{"compound": "bare (110)-oriented tantalum surface", "system": "S atom (in FS; bonded to F, and to 4 Ta of the surface) of reacted SF6 (split into FS (on Ta) and 5 × F (on Ta)), adsorbed at a surface density of 0.81 × 10¹⁴ per cm²", "method": "r2SCAN+rVV10", "remark": "other products may be lower", "d(S–F) [Å]": 1.71, "d_min(S_ads–Ta_surf) [Å]": 2.36, "d_max(S–Ta_surf) [Å]": 2.66, "height along the surface normal, measured from the adsorbate-free slab's topmost heavy atom [Å]": 1.5}